Calculated properties

At the DFT-PBE level, the (10-10) surface of 1T-NiTe2 (P-3m1) (6.7 Å film) (remark: doubtful) shows a density of states N(E) averaged over approximately E_F ± 0.2 eV of 0.462 states/eV per atom.

According to DFT-PBEsol, the (11-20) surface of HfVN2 (P-6m2) (8.8 Å film) has a density of states N(E) averaged over approximately E_F ± 0.2 eV of 0.548 states/eV per atom.

At the DFT (LDA) level, the (001) facet of ruthenium cobalt silicide RuCoSi₂ (P2₁) (thickness t = 13.7 Å) shows a density of states N(E) averaged over approximately E_F ± 0.2 eV of 0.594 states/eV per atom, a spin polarisation of the electronic states near the Fermi level of -3.72 % and a largest local spin magnetic moment μ_spin of 0.316 μB.

At the DFT-r2SCAN level, the (010) surface of TaNb (Cmmm) (18.5 Å film) shows a density of states N(E) averaged over approximately E_F ± 0.2 eV of 1.292 states/eV per atom.

At the DFT (LDA) level, a 2D form of titanium molybdenum telluride TiMo₃Te₈ (Pm) (1 monolayer) shows a density of states N(E) averaged over approximately E_F ± 0.2 eV of 0.438 states/eV per atom.

According to DFT-r2SCAN, the (010) facet of intermetallic Ru₂PtNi (Cm) (thickness t = 6.6 Å) has a density of states N(E) averaged over approximately E_F ± 0.2 eV of 1.589 states/eV per atom.

According to DFT-PBEsol, a (112̄0) surface slab of Y₂C (yttrium hypocarbide) (≈7 Å thick, Y → Sc substitution at the outermost Y sites) has a density of states N(E) averaged over approximately E_F ± 0.2 eV of 1.053 states/eV per atom.

According to DFT-r2SCAN, the (001) facet of orthorhombic palladium monogermanide (thickness t = 9.5 Å) has a density of states N(E) averaged over approximately E_F ± 0.2 eV of 0.498 states/eV per atom.

According to vdW-DF2, the (10-10) surface of TiFeS2 (P-3m1) (11.6 Å film) (remark: doubtful) has a density of states N(E) averaged over approximately E_F ± 0.2 eV of 0.709 states/eV per atom, a spin polarisation of the electronic states near the Fermi level of -60.43 % and a largest local spin magnetic moment μ_spin of 2.635 μB.

According to DFT-PBE, the (112̄0) facet of intermetallic CoCu (P6̄m2) (thickness t = 7.4 Å) has a density of states N(E) averaged over approximately E_F ± 0.2 eV of 1.019 states/eV per atom, a spin polarisation of the electronic states near the Fermi level of -72.42 % and a largest local spin magnetic moment μ_spin of 1.790 μB.

According to DFT (LDA), the (110) surface of MnZn (Pm-3m) (8.3 Å film) has a density of states N(E) averaged over approximately E_F ± 0.2 eV of 0.922 states/eV per atom, a spin polarisation of the electronic states near the Fermi level of -59.49 % and a largest local spin magnetic moment μ_spin of 3.615 μB.

At the PW91 level, the (110) facet of intermetallic Nb₃W (Fm3̄m) (thickness t = 6.9 Å) shows a density of states N(E) averaged over approximately E_F ± 0.2 eV of 1.139 states/eV per atom.

According to DFT-PBE, CuSnO2 (P4mm) has a density of states N(E) averaged over approximately E_F ± 0.2 eV of 0.469 states/eV per atom and a Fermi-surface average of v_F of 3.180 10⁵ m/s.

According to LDA (VWN), a 2D form of CPb₃Se (P3m1) (2 layers thick) has a density of states N(E) averaged over approximately E_F ± 0.2 eV of 0.420 states/eV per atom.

According to r²SCAN+rVV10, a (11-20) film of Ca2N (about 9 Å thick) has a density of states N(E) averaged over approximately E_F ± 0.2 eV of 0.301 states/eV per atom.

At the DFT-r2SCAN level, CuInO₂ (copper indium oxide) (R3m) shows a density of states N(E) averaged over approximately E_F ± 0.2 eV of 0.376 states/eV per atom and a Fermi-surface average of v_F of 1.854 10⁵ m/s.